Task: estimate the DFT (r2SCAN) result for Zr3TaFe8 [R3m].
Answer: V/N 15 Å3/atom